First-principles data

compound  system  functional  remark  EA [eV]
TiHfS₄  2D form, biaxial in-plane strain ε = +2%  HSE06  -  5.35
PtZrSn₂S₄Se₄  2D form, uniaxial strain of +3% in the sheet plane, transverse to the shortest primitive vector  PBE0@PBE  -  5.15
CdMgCl₄  2D form, uniaxial strain of +2% in the sheet plane, transverse to the shortest primitive vector  PBE+D3(BJ)  -  3.52
AsSb₃Se₃Te₃  2D form  rVV10  doubtful  4.82
MoWSe₄  2D form, biaxial in-plane strain ε = +1%  PBEsol  -  3.81
SnAsSe  sheet  r2SCAN  -  4.02
stannic selenide (SnSe₂)  2D form  PBEsol  -  5.25
CdSeMoO₆  2D form  PBE0@PBE  -  4.25
BiOI  sheet, +2% uniaxial strain along a shortest lattice vector  LAK  -  4.37
Hf₃S₅Se  2D form  PBEsol  -  5.15
indium(II) selenide (InSe)  2D form, uniaxial strain of -1.6% in the sheet plane, transverse to the shortest primitive vector  r2SCAN  -  4.40
InB₂N₃  2D form  LDA  -  2.19
ScSbSeTe₂  2D form  TPSS  doubtful  4.28
gallium monotelluride (GaTe)  2D form, with the lattice vectors of GaSe  r2SCAN  -  3.47
In₄Se₃S  2D form, biaxial in-plane strain ε = +1%  HSE06@PBE  doubtful  4.44
Ga₄TeSeS₂  2D form  LAK  doubtful  4.07
Sn₂SSe  2D form  PBEsol  -  3.41
Ge₂TeSe  2D form, +2% uniaxial strain along the shortest lattice vector  LDA  -  3.99
PbSiAs2  sheet  PBE  doubtful  3.62
Sb2Te2Se  sheet  HSE06  -  3.95
GeCrTe₃  2D form  HSE06  doubtful: the step to a band edge, which was taken from another method's bands, may not hold here  4.36
SnGeS₂  2D form, uniaxial strain of +0.75% in the sheet plane, transverse to the shortest primitive vector  PBE  -  3.86
bismuth(III) chloride (BiCl₃)  2D form, biaxial in-plane strain ε = -1.2%  HSE06@PBE  -  3.93
InSbSeTe₂  2D form  LDA  doubtful  5.10